At the DFT-r2SCAN level, Ca₄Ag₂In [P6₃/mmc] shows a formation energy from the elements of -0.32 eV/atom.